Sr4Ti4O11 (space group Pmm2) / r2SCAN / electronic density of states near the Fermi level (within about 0.4 eV) 0.242 states/eV per atom / spin polarization near EF 27.09 % / maximum site-projected spin moment 0.263 μB
RuCu4Al10 (space group I4/mmm) / HSE06 / electronic density of states near the Fermi level (within about 0.4 eV) 0.306 states/eV per atom
Ca2Cu4Zn3Al (space group P-4m2), Pb substituting for Al, 1 in 4 / HSE06 (remark: doubtful: the cells may differ in a second way, such as a distortion that only some of them made, so their differences needn't come from the stated change) / electronic density of states near the Fermi level (within about 0.4 eV) 0.371 states/eV per atom
Ag7Sn (space group Fm-3m), neutral native Ag interstitial (Ag(i)), supercell of 32 atoms / HSE06 (remark: doubtful) / electronic density of states near the Fermi level (within about 0.4 eV) 0.252 states/eV per atom
NbMoNi2Al4 (space group P-4m2), neutral Ni on the Al site (Ni(Al)) (next to 4 Al, 4 Nb and 4 Ni), supercell of 32 atoms / BEEF-vdW / electronic density of states near the Fermi level (within about 0.4 eV) 0.821 states/eV per atom
copper monoxide (space group P42/mmc), Ge-on-O substitution (Ge(O)), 12.5% Ge-doped / HISS / electronic density of states near the Fermi level (within about 0.4 eV) 0.332 states/eV per atom
Sc3PdGa5 (space group P31m), neutral native Ga interstitial (Ga(i)), supercell of 27 atoms / r2SCAN / electronic density of states near the Fermi level (within about 0.4 eV) 0.348 states/eV per atom
θ-tantalum(III) nitride, F-on-N substitution (F(N)), 1 of 18 replaced / r2SCAN / electronic density of states near the Fermi level (within about 0.4 eV) 0.140 states/eV per atom
Y7Ir2Te2 (space group Imm2) / N12 / electronic density of states near the Fermi level (within about 0.4 eV) 0.839 states/eV per atom
Rh2Pd (space group P-3m1), Zn substituting for Pd, 1 in 9 / HSE06 / electronic density of states near the Fermi level (within about 0.4 eV) 0.978 states/eV per atom
La3NPBi (space group P21/m) / WC / electronic density of states near the Fermi level (within about 0.4 eV) 0.161 states/eV per atom
L12 TiPd3 (space group Pm-3m), W-on-Ti substitution (W(Ti)), 1 of 8 replaced / AM05 / electronic density of states near the Fermi level (within about 0.4 eV) 1.117 states/eV per atom
HfNi11P (space group C2/m), neutral Ni vacancy (next to 1 Hf, 12 Ni and 1 P), 26-atom cell / HSEsol / electronic density of states near the Fermi level (within about 0.4 eV) 0.674 states/eV per atom
A15 V3Ir, Pb-on-vanadium substitution (Pb(V)), 1 of 24 replaced / r2SCAN / electronic density of states near the Fermi level (within about 0.4 eV) 0.739 states/eV per atom
YRh3P (space group I4mm) / r2SCAN+rVV10+SOC (remark: doubtful: the average over energy may be far from the value at the Fermi level itself, and can even change the other way) / electronic density of states near the Fermi level (within about 0.4 eV) 0.576 states/eV per atom
CaLa2InO (space group P4/mmm), neutral In on the La site (In(La)), supercell of 30 atoms / LDA / electronic density of states near the Fermi level (within about 0.4 eV) 0.567 states/eV per atom
T′-La2CuO4 (space group I4/mmm), Ta substituting for La, 1 in 10 / r2SCAN / electronic density of states near the Fermi level (within about 0.4 eV) 0.092 states/eV per atom
TiNb2Pt (space group P42/mmc) / SOGGA / electronic density of states near the Fermi level (within about 0.4 eV) 0.862 states/eV per atom
NbPd6Sb (space group P4/mmm) / HSEsol / electronic density of states near the Fermi level (within about 0.4 eV) 0.406 states/eV per atom
Sr5PtAg2 (space group P-1), Co-on-Pt substitution (Co(Pt)), 1 of 4 replaced / HSE06 / electronic density of states near the Fermi level (within about 0.4 eV) 0.518 states/eV per atom
BaFeAl3 (space group Pm-3m), Os-on-Fe substitution (Os(Fe)), 1 of 7 replaced / r2SCAN / electronic density of states near the Fermi level (within about 0.4 eV) 0.357 states/eV per atom
TaMo3Ge4Si4 (space group Pm), neutral missing Si atom (v(Si)) (next to 3 Ge, 3 Mo, 2 Si and 2 Ta), supercell of 24 atoms / TM / electronic density of states near the Fermi level (within about 0.4 eV) 0.418 states/eV per atom
TiWCr2N2 (space group P4mm) / optB88-vdW / electronic density of states near the Fermi level (within about 0.4 eV) 0.430 states/eV per atom
SrLa2Rh9 (space group R-3m), neutral missing Rh atom (v(Rh)) (site 3 of 3), supercell of 36 atoms / HSE06 / electronic density of states near the Fermi level (within about 0.4 eV) 0.647 states/eV per atom